Simulation summary

At the DFT (r2SCAN) level, HfZrTiN2 [Cm] shows a reflectance R at λ = 589 nm of 51.04 %, a 589 nm refractive index of 2.887, a 193 nm refractive index of 2.076 and an imaginary part of the refractive index at 193 nm of 1.572. According to DFT (PBEsol), ordered Hf₁.₅Zr₀.₅TiN₂ [Cm] has a reflectance R at λ = 589 nm of 51.05 %, a 589 nm refractive index of 2.761, an imaginary part of the refractive index at 589 nm of 2.901, a 193 nm refractive index of 2.002 and an imaginary part of the refractive index at 193 nm of 1.664. According to AK13, Ta_W (site 1 of 2) in Mn₃WO₆ [R-3] (substituted fraction x = 1/4) (remark: not the ground state) has a reflectance R at λ = 589 nm of 19.58 %, a 589 nm refractive index of 2.109, an imaginary part of the refractive index at 589 nm of 0.907, a 193 nm refractive index of 2.146 and an imaginary part of the refractive index at 193 nm of 0.911. According to HSE06+BSE, alpha-PbO2-type GeO₂ [Pbcn] has a reflectance R at λ = 589 nm of 12.17 % and a 589 nm refractive index of 2.071. In the lab, GeO2 (amorphous) shows a refractive index of 1.607 (at 589 nm). According to DFT (PBEsol), In₃CuAl₃Ge₂ [P-62m] has a reflectance R at λ = 589 nm of 82.67 %, a 589 nm refractive index of 2.329, an imaginary part of the refractive index at 589 nm of 6.532, a 193 nm refractive index of 0.289 and an imaginary part of the refractive index at 193 nm of 2.146. According to DFT (PBEsol), Hf₆InGaN [P3m1] has a reflectance R at λ = 589 nm of 51.93 %, a 589 nm refractive index of 3.190, an imaginary part of the refractive index at 589 nm of 2.998, a 193 nm refractive index of 1.774 and an imaginary part of the refractive index at 193 nm of 2.133. According to DFT (r2SCAN), CdSe [P4₂/mnm] (remark: doubtful: the k-mesh, or the interpolation on it, may be too coarse) has a reflectance R at λ = 589 nm of 20.42 %, a 589 nm refractive index of 2.627 and an imaginary part of the refractive index at 589 nm of 0.224. In the lab, CdSe (P63mc) shows a refractive index of 2.4 (at 4300 nm). According to optB88-vdW, Zn₃PbSe₄ [Pm-3m] has a reflectance R at λ = 589 nm of 50.90 %, a 589 nm refractive index of 3.402, an imaginary part of the refractive index at 589 nm of 2.887, a 193 nm refractive index of 1.094 and an imaginary part of the refractive index at 193 nm of 1.832. At the DFT (PBEsol) level, AgIn₂SbSe₂ [I-4m2] shows a reflectance R at λ = 589 nm of 34.77 %, a 589 nm refractive index of 3.535, an imaginary part of the refractive index at 589 nm of 1.054, a 193 nm refractive index of 1.299 and an imaginary part of the refractive index at 193 nm of 1.914. At the DFT (PBEsol) level, AlB2-type YB2 [P6/mmm] shows a reflectance R at λ = 589 nm of 31.28 %, a 589 nm refractive index of 2.463, an imaginary part of the refractive index at 589 nm of 1.531, a 193 nm refractive index of 2.423 and an imaginary part of the refractive index at 193 nm of 1.761. According to revTPSS, Ta₂PtAl₃ [P6₃/mmc] has a reflectance R at λ = 589 nm of 49.08 %, a 589 nm refractive index of 3.536, an imaginary part of the refractive index at 589 nm of 2.683, a 193 nm refractive index of 2.079 and an imaginary part of the refractive index at 193 nm of 2.417. At the AM05 level, ZnSe [P4₂/mnm] (remark: doubtful: the k-mesh, or the interpolation on it, may be too coarse) shows a reflectance R at λ = 589 nm of 23.03 %, a 589 nm refractive index of 2.827 and an imaginary part of the refractive index at 589 nm of 0.214. In experiments on ZnSe (zincblende, F-43m), the refractive index is 2.43 (at 1400 nm, 300 K).